First-principles data

Crystal; Symmetry; Case; Method; Remark; Result
TiN; Fm-3m; dissolved Cd, rich limits set by the pure elements or spontaneous vacancies, ignoring other compounds; RPBE on r2SCAN geometries; not checked against measurements; "Q_int (equilibrium, Ti-rich, from the most stable site) 9.17 eV; Q_int (equilibrium, N-rich, from the most stable site) 10.94 eV"
trigonal divanadium nitride (V2N); P-31m; Ga solute, chemical-potential range limited by precipitation of the pure elements or by vacancies forming spontaneously, without other compounds as competing phases; DFT (r2SCAN); not checked against measurements; "Q_int (equilibrium, V-rich, from the most stable site) 4.13 eV; Q_int (equilibrium, N-rich, from the most stable site) 5.77 eV"